Calculated properties

According to HSE06, a regular As-As bond near the interface of Al2O3 on As-terminated In0.5Ga0.5As(001) (1.2 Å into the In0.5Ga0.5As from interface 2, the lower As-terminated (001) face of In0.5Ga0.5As against Al2O3, total charge 0, reaction: among the atoms of As-As + HF, a step that breaks As-H, As-As and Al-F and forms As-As, As-H, Al-O, Al-F, O-Al and Al-F) (remark: one path at one site in one model; not checked against measurements) has an initial-state energy relative to the isolated neutral site and gas-phase HF of -0.64 eV and a final-state energy relative to the isolated neutral site and gas-phase HF of -1.60 eV.

According to r2SCAN, an O vacancy near the interface of amorphous La2O3 on amorphous SiO2 (5.9 Å into the amorphous SiO2 from interface 1, total charge 0, reaction: Si-Si + HF → Si-F + H-Si) (remark: one path at one site in one model; an end point may not be fully relaxed; not checked against measurements) has an initial-state energy relative to the isolated neutral site and gas-phase HF of -0.28 eV, a saddle-point energy relative to the neutral site and HF at infinite separation of 0.67 eV and a final-state energy relative to the isolated neutral site and gas-phase HF of -2.13 eV.

According to HISS, V_O near the interface of SiO2 on Si0.5Ge0.5(001), Si0.5Ge0.5 lattice-matched in plane to Si (0.9 Å into the Si0.5Ge0.5 from interface 1, total charge 0, reaction: Si-Si + HF → Si-F + H-Si) (remark: one path at one site in one model; the reactants have a lower arrangement; not checked against measurements) has an initial-state energy relative to the isolated neutral site and gas-phase HF of 0.12 eV.

According to HISS, O vacancy near the amorphous Al2O3/amorphous SiO2 interface (6.1 Å into the amorphous SiO2 from interface 1, total charge 0, reaction: among the atoms of Si-Si + HF, a step that breaks F-H and forms Si-H and Si-F) (remark: one path at one site in one model; may include a change elsewhere in the stack; the reactants have a lower arrangement; not checked against measurements) has an initial-state energy relative to the isolated neutral site and gas-phase HF of -0.09 eV.